## Y₂NO in R-3m
SevenNet-0 (machine-learned potential) results
lowest optical phonon at the zone centre (negative if imaginary): 131.8 cm⁻¹

## NiAuZn₃ in P2₁/m
PBEsol results
lowest optical phonon at the zone centre (negative if imaginary): 58.14 cm⁻¹

## Co₃Ni₂O₈ in C2/m
MACE-MPA-0 (machine-learned potential) results
lowest optical phonon at the zone centre (negative if imaginary): 144.4 cm⁻¹

## Fe₂Pd₈Sb in C2/m
PBEsol results
lowest optical phonon at the zone centre (negative if imaginary): 78.18 cm⁻¹

## Y₂NiP in Amm2
SevenNet-0 (machine-learned potential) results
lowest optical phonon at the zone centre (negative if imaginary): 109.8 cm⁻¹

## Zn₂Sn₂GeO₈ in C2/m
MACE-MPA-0 (machine-learned potential) results
lowest optical phonon at the zone centre (negative if imaginary): 85.28 cm⁻¹

## Ca3In3Sn2 in Cmcm
PET-OMat-S (machine-learned potential) results
lowest optical phonon at the zone centre (negative if imaginary): 25.61 cm⁻¹

## La₃Cu in P4/mmm
PBEsol results
lowest optical phonon at the zone centre (negative if imaginary): 49.34 cm⁻¹

## TaNbWMo3 in P21/m
SevenNet-l3i5 (machine-learned potential) results
lowest optical phonon at the zone centre (negative if imaginary): 74.59 cm⁻¹

## ZrAgAl in P-62m
PET-OMAD-S (machine-learned potential) results
lowest optical phonon at the zone centre (negative if imaginary): 101.1 cm⁻¹

## ZnGePAs in Cc
PBEsol results
lowest optical phonon at the zone centre (negative if imaginary): 77.18 cm⁻¹

## Y4RuCu2Zn in R-3m
PBEsol results
lowest optical phonon at the zone centre (negative if imaginary): 77.52 cm⁻¹

## HfZrNb2Si2 in I4mm
PBEsol results
lowest optical phonon at the zone centre (negative if imaginary): 113.7 cm⁻¹

## ordered PbS₀.₂₅Se₀.₂₅Te₀.₅ in C2/m
PBEsol results
lowest optical phonon at the zone centre (negative if imaginary): 37.72 cm⁻¹

## VWGeSi₃ in P4mm
MACE-MPA-0 (machine-learned potential) results
lowest optical phonon at the zone centre (negative if imaginary): 144.7 cm⁻¹

## ordered Hg₀.₂Zn₀.₈S₀.₄Te₀.₆ in R3m
PET-MAD-S 1.6 (machine-learned potential) results
lowest optical phonon at the zone centre (negative if imaginary): 23.22 cm⁻¹

## Ta₅Mn₄Rh in P4/mmm
PBEsol results
lowest optical phonon at the zone centre (negative if imaginary): 43.56 cm⁻¹

## Ni2In2Bi in P3m1
MACE-MPA-0 (machine-learned potential) results
lowest optical phonon at the zone centre (negative if imaginary): 43.31 cm⁻¹

## TiMo₂Al₂ in P4/mbm
PBEsol results
lowest optical phonon at the zone centre (negative if imaginary): 42.74 cm⁻¹

## CaVAs2O8 in C2/m
PBEsol results
lowest optical phonon at the zone centre (negative if imaginary): 13.14 cm⁻¹

## LaRuNiGa₂ in P4/nmm
PBEsol results
lowest optical phonon at the zone centre (negative if imaginary): 26.59 cm⁻¹

## Ta₂Fe₃Co in P6₃/mmc
PBEsol results
lowest optical phonon at the zone centre (negative if imaginary): 68.71 cm⁻¹

## Ru₂Ni₂Cu in I4/mmm
PET-OMat-S (machine-learned potential) results
lowest optical phonon at the zone centre (negative if imaginary): 121.0 cm⁻¹

## WTi3O8 in Immm
MACE-MPA-0 (machine-learned potential) results
lowest optical phonon at the zone centre (negative if imaginary): -96.73 cm⁻¹